Computed values

DFT (r2SCAN) predicts that Ag5ZrSb (space group P4/mmm) has a volume of 20.7 Å³ per atom.
DFT (LDA) gives ordered Mg0.25Cd0.75S0.5Se0.5 (space group R3m) (1.5 GPa) a volume of 24.9 Å³ per atom.
HSE12s predicts that Pt2CuRu3Zr3Sc3 (space group Imm2) has a volume of 17.2 Å³ per atom.
HSE12s predicts that NiCu3 (space group R-3m) has a volume of 11.7 Å³ per atom.